{"formula": "C15 CaNi2", "xc": "DFT (PBE)", "density of states within about 0.4 eV of the Fermi level [states/eV per atom]": 0.796}
{"formula": "triclinic Sn4Ge5Si5", "sg": "P1", "case": "neutral Sn on the Ge site (site 3 of 5), calculated in a cell of 28 atoms", "xc": "DFT (PBEsol)", "density of states within about 0.4 eV of the Fermi level [states/eV per atom]": 0.051}
{"formula": "GeSi4C", "sg": "P3m1", "xc": "GFN1-xTB (tight binding)", "density of states within about 0.4 eV of the Fermi level [states/eV per atom]": 0.121}
{"formula": "rhombohedral SiSn", "sg": "R3m", "xc": "DFT (r2SCAN)", "density of states within about 0.4 eV of the Fermi level [states/eV per atom]": 0.099}
{"formula": "trigonal CaSiGe", "sg": "P3m1", "xc": "DFT (PBE)", "density of states within about 0.4 eV of the Fermi level [states/eV per atom]": 0.149, "energy of mixing from CaGe2 and CaSi2 in the P-3m1 structure [meV/atom]": 19.83}
{"formula": "Ta2W2C3N", "sg": "Fmm2", "xc": "DFT (PBE)", "remark": "doubtful", "density of states within about 0.4 eV of the Fermi level [states/eV per atom]": 0.345}
{"formula": "orthorhombic Nb2CN", "sg": "Pmmn", "case": "neutral C on the N site, calculated in a cell of 32 atoms", "xc": "DFT (PBE)", "density of states within about 0.4 eV of the Fermi level [states/eV per atom]": 0.391}
{"formula": "Zr8CN7", "sg": "P-1", "case": "S substituting for N (site 2 of 4), 1 in 14", "xc": "DFT (PBE)", "density of states within about 0.4 eV of the Fermi level [states/eV per atom]": 0.311}
{"formula": "cubic Ti3CrN4", "sg": "Pm-3m", "case": "Cl substituting for N (next to 6 Ti), doped with 12.5% chlorine", "xc": "DFT (PBEsol)", "density of states within about 0.4 eV of the Fermi level [states/eV per atom]": 0.293, "spin polarisation near the Fermi level [%]": -1.07, "net spin moment of the cell [μB]": 5.377, "largest spin moment on one atom [μB]": 2.276}
{"formula": "trigonal NbSi3C4", "sg": "P3m1", "case": "neutral C monovacancy (site 2 of 4), calculated in a cell of 32 atoms", "xc": "DFT (PBEsol)", "density of states within about 0.4 eV of the Fermi level [states/eV per atom]": 0.298}
{"formula": "monoclinic Au4N3Br2Cl", "sg": "C2", "xc": "DFT (PBE)", "density of states within about 0.4 eV of the Fermi level [states/eV per atom]": 0.384}
{"formula": "monoclinic HfTi", "sg": "Cm", "xc": "DFT (r2SCAN)", "density of states within about 0.4 eV of the Fermi level [states/eV per atom]": 0.979}
{"formula": "trigonal Ga2AlPSb2", "sg": "P3m1", "xc": "revPBE+D3", "density of states within about 0.4 eV of the Fermi level [states/eV per atom]": 0.047}
{"formula": "orthorhombic TiTaO4", "sg": "Cmmm", "case": "Bi substituting for Ta, 1-in-4 doping, with -1% equibiaxial strain parallel to (100), a {110} plane of the underlying tetragonal lattice", "xc": "DFT (PBEsol)", "remark": "doubtful", "density of states within about 0.4 eV of the Fermi level [states/eV per atom]": 0.319, "spin polarisation near the Fermi level [%]": 10.02, "net spin moment of the cell [μB]": 0.440}
{"formula": "orthorhombic Nb2WCN2", "sg": "Amm2", "case": "neutral N monovacancy (next to 2 Nb and 4 W), calculated in a cell of 30 atoms", "xc": "DFT (PBEsol)", "density of states within about 0.4 eV of the Fermi level [states/eV per atom]": 0.334}
{"formula": "monoclinic Pt2PdNiSi4", "sg": "Pm", "case": "Au substituting for Pt (next to 2 Pd, 2 Pt and 6 Si), doped with 25% gold", "xc": "DFT (r2SCAN)", "density of states within about 0.4 eV of the Fermi level [states/eV per atom]": 0.283}